Computed values

Formula & Symmetry & Functional & Remark & Result & measured \\
\hline
Ga$_{3}$Mn$_{15}$Sb$_{2}$ & I4/mmm & GGA-PBE & - & volume per atom 13.2 Å^3/atom & - \\
Ba$_{3}$VO$_{6}$B & P$\bar{3}$ & r2SCAN+U & - & mass per unit volume 4.82 g/cm3; E$_{compound}$ − E$_{competing}$ phases 44 meV/atom & - \\
Y2FeC2 & Pnma & r²SCAN & - & volume per atom 15.5 Å^3/atom & - \\
Pb$_{2}$Ir & I4/mcm & r²SCAN & - & volume per atom 22.4 Å^3/atom & - \\
NbPbS$_{2}$ & P6$_{3}$/mmc & r²SCAN & - & formation energy from the elements -1.05 eV/atom & - \\
CuDyOSe & P4/nmm & r2SCANh & 4f moments left out & net magnetic moment μ 0.00 μB per atom & - \\
AlReMoGe$_{3}$ & P4/nmm & GGA-PBE & - & net magnetic moment μ 0.00 μB per atom & - \\
CuAgCl$_{2}$ & P2/m & r2SCAN+rVV10 & - & formation energy from the elements -0.59 eV/atom & - \\
Fe2AgOCl5 & Cm & r2SCAN+U+rVV10 & - & mass per unit volume 3.65 g/cm3; E$_{compound}$ − E$_{competing}$ phases 92 meV/atom & - \\
AlGaCs$_{2}$H$_{4}$ & Pmc2$_{1}$ & HSE & - & theoretical band gap 1.51 eV & - \\
hematophanite (Fe$_{3}$Pb$_{4}$O$_{8}$Cl) & - & r2SCAN+U & - & mass per unit volume 8.14 g/cm3; E$_{compound}$ − E$_{competing}$ phases 19 meV/atom & density 7.7 g/cm³ (hematophanite) \\
Cs3Co2O5 & P21 & r2SCAN+U & - & maximum on-site magnetic moment 2.87 Bohr magnetons; magnetization 0.00 T; min(E$_{non}$-FM) − E$_{FM}$ -241 meV per magnetic atom & - \\
Ir$_{2}$P$_{3}$H$_{9}$ & R32 & r²SCAN & - & theoretical band gap 1.66 eV & - \\
BiPbPd$_{6}$ & P4/mmm & r²SCAN & - & formation energy from the elements -0.27 eV/atom & - \\
Sb$_{2}$O$_{5}$ & C2/c & r2SCAN+rVV10 & - & bulk elastic modulus 159 GPa & - \\
Ta5Os4 & C2/m & GGA-PBE & - & net magnetic moment μ 0.00 μB per atom & - \\